Computed values

PaCl₄F (P1̄, #2); r2SCAN+rVV10; formation enthalpy: -2.53 eV/atom